Calculated properties

* BeMgF4 (space group I-4): GGA-PBE magnetic moment 0.00 μ_B/atom
* Co2RbF6 (space group P4_2/mmc): r2SCAN+U magnetic moment 0.11 μ_B/atom
* CuAg2F6 (space group P2_1/c): r²SCAN magnetic moment 0.11 μ_B/atom
* ThMn7O12 (space group Pm): r²SCAN magnetic moment 0.45 μ_B/atom
* Be4FeTi (space group F-43m): r²SCAN magnetic moment 0.00 μ_B/atom
* tetragonal bismuth oxybromide (space group P4/nmm): rev-vdW-DF2 magnetic moment 0.00 μ_B/atom
* AlSeCl7 (space group R3m): r2SCAN+D4 magnetic moment 0.00 μ_B/atom
* CoMgO2 (space group P2_1/m): r2SCAN+U magnetic moment 0.00 μ_B/atom
* Cs3AuO2 (space group Ibam): r²SCAN magnetic moment 0.00 μ_B/atom
* Bi2Ir (space group P2_1/c): GGA-PBE magnetic moment 0.00 μ_B/atom
* Hf2Ni2P (space group Cmcm): r²SCAN magnetic moment 0.09 μ_B/atom
* TlBiSe2 (thallium bismuth selenide) (space group Fd-3m): r2SCAN+rVV10 magnetic moment 0.00 μ_B/atom